First-principles data

formula & case & functional & remark & result \\
\hline
pair of neutral Sc and W atoms in vacuum & lowest electronic state found, classical scattering by the repulsive part of the potential, by centre-of-mass energy & scalar-relativistic ωB97M-V & not checked against measurements & MTCS at 100 eV 4.06 Å²; MTCS at 300 eV 2.61 Å²; MTCS at 1000 eV 1.47 Å²; MTCS at 3000 eV 0.779 Å² \\
one Pt atom on free-standing monolayer 1H-WSe2 with one W vacancy & where it lands from above & r²SCAN+rVV10 & - & Bader charge of Pt -0.05 e; Hirshfeld spin population of Pt, N↑ − N↓ 0.00 Bohr magnetons; total magnetic moment 0 Bohr magnetons; r$_{min}$(Pt–Se) 2.44 angstrom; r$_{min}$(Pt–W) 2.84 angstrom \\